DFT results

Formula & Symmetry & Method & Result \\
\hline
yttrium indium nitride (YIn$_4$N$_5$) & C2/m, No. 12 & r²SCAN & electron effective mass 0.11 electron masses \\
Mo$_4$S$_3$Se$_3$Te$_2$ & Pm, No. 6 & PBE+D3(BJ) & lattice constant a 5.668 Å; lattice constant b 3.282 Å; lattice constant c 12.77 Å; density 6.798 g/cm³; mean distance to the nearest neighbour 2.485 Å; β of the conventional cell 90.64 ° \\